{"compound": "C", "space_group": "Fd-3m", "system": "in shear on (001) along [110], other stresses relaxed", "method": "DFT-r2SCAN", "remark": "past the first instability in r2SCAN", "relative volume change at 21% shear strain [%]": 4.8, "relative volume change at 21.5% shear strain [%]": 5.1, "relative volume change at 21.9% shear strain [%]": 5.6, "relative volume change at 22.3% shear strain [%]": 5.9}
{"compound": "regular Zr–O bond near the interface between amorphous SiO2 and amorphous ZrO2 on top of it", "system": "2.1 Å into the amorphous ZrO2 from interface 1, total charge 0, reaction: Zr-O + H2O → Zr-OH + H-O", "method": "HISS", "remark": "one path at one site in one model; the bonds that change differ from those named; an end point may not be fully relaxed; may include a change elsewhere in the stack; not checked against measurements", "E_IS − E(site⁰) − E(H2O, gas) [eV]": -0.40}
{"compound": "yttrium aluminum garnet (Y3Al5O12)", "system": "Mo in an interstitial position (Mo_i)", "method": "DD-RSH-CAM", "remark": "a lower state may be missing; a further charge may be stable; this method missed its lab check", "minimum stable charge q_min [e]": 0.00}
{"compound": "C2/m β-Ga2O3 with 8.33% Mo-for-Ga substitution (3.2×10²¹ dopants per cm³)", "system": "periodic array of neutral dopants, site beside 6 O, at the undoped r2SCAN lattice, no spin-orbit coupling", "method": "HSE06 on r2SCAN geometries", "remark": "not checked against measurements", "theoretical mean energy of the lowest majority-spin impurity band in the gap (above the valence band edge) [eV]": 2.39, "theoretical bottom of the lowest majority-spin impurity band in the gap (above the valence band edge) [eV]": 2.23, "theoretical top of the lowest majority-spin impurity band in the gap (above the valence band edge) [eV]": 2.50, "filling of the lowest majority-spin dopant-induced band inside the gap [%]": 100, "share on Mo of the lowest majority-spin impurity band in the gap [%]": 81, "share on Mo's neighbors of the lowest majority-spin impurity band in the gap [%]": 10}
{"compound": "interfacial C in the Mo(110)/SiO2(0001) coincidence interface (crystalline SiO2, α-quartz structure, O-terminated)", "system": "most stable site, one solute atom per 1.19 nm², matched at 17:6 surface cells, rotated by 4.7°, SiO2 strained by -0.9% and -4.3%", "method": "DFT-r2SCAN", "remark": "an idealized interface, with no sites tried inside the SiO2; the partner has distorted", "solute-to-nearest-Mo distance for the C solute [Å]": 2.01, "Bader charge of the carbon solute [e]": -1.35, "Voronoi volume of the C solute [Å3]": 12.3}
{"compound": "amorphous Al2O3 with 7.2 OH per nm²", "system": "reaction O-H* + SiMe3(NMe2) → O-SiMe3* + HNMe2 (SiMe3(NMe2) = (dimethylamino)trimethylsilane), 1.11 nm² cell", "method": "rev-vdW-DF2//r2SCAN+rVV10", "remark": "r2SCAN+rVV10 missed its lab check on barriers; a higher saddle may lie on the way; one patch of a glass that a learned potential made; the saddle may be that of another motion; the slab has a lower form", "E_TS − E_IS, with the adsorbed state as initial state (IS) [eV]": 0.74, "E_TS − E(separated reactants) [eV]": -0.30}
{"compound": "low-density non-crystalline InGaZnO4 (mass density 5.53 g/cm³)", "system": "Ga atom (neighbours O at 1.76, 1.77 and 1.80 Å; nearest metal Ga at 2.94 Å; 2.39 Å from the defect) at an O vacancy (charge +2; the missing O was bonded to 1 In, 1 Ga and 2 Zn; nearest metals Ga at 2.4 Å, In at 2.5 Å, Zn at 2.5 Å, Zn at 2.8 Å and Ga at 3.2 Å)", "method": "DFT-r2SCAN", "remark": "not checked against measurements; a learned potential made the glass; without the cell's charged background, about 0.2 eV higher per unit of positive charge; with the core hole its sign may differ", "initial-state chemical shift of the Ga 1s binding energy from its mean in the defect-free film [eV]": 1.03, "initial-state chemical shift of the Ga 1s XPS binding energy from the same atom's defect-free value [eV]": 1.39}
{"compound": "alpha-Ge", "system": "N on a lattice site (NGe), net spin 1 μB at charge 0 and 0 μB at charge -1, in a metastable form at charge 0", "method": "DFT-r2SCAN", "configuration-coordinate difference ΔQ between the q = 0 and q = -1 equilibrium geometries [amu^½ Å]": 3.48, "largest atom displacement on changing charge state, 0/-1 [Å]": 0.49}